Computed values

Q: What does r2SCAN+U give for Ba8Mn8O23 (space group Amm2, orthorhombic)?
A: The n(Ba 5p) per atom summed over filled states is 5.9, the mean energy of the filled barium 5p states measured from the valence band edge is -10.95 eV, the n(Mn 3d) per atom summed over filled states is 4.9, the mean energy of the filled manganese 3d states measured from the valence band edge is -3.75 eV, the n(O 2p) per atom summed over filled states is 5.1 and the mean energy of the filled oxygen 2p states measured from the valence band edge is -2.51 eV.